r²SCAN run on brizziite (NaSbO3), (11-20) surface, 8.0 Å thick film finished: mean nearest-neighbour (NN) spacing = 2.013 Å, z_max − z_min of the slab's atomic positions = 7.581 Å, shortest interatomic contact = 1.849 Å
PBEsol run on Cs2PtCl5F (I4mm) finished: CBM effective mass = 0.98 m0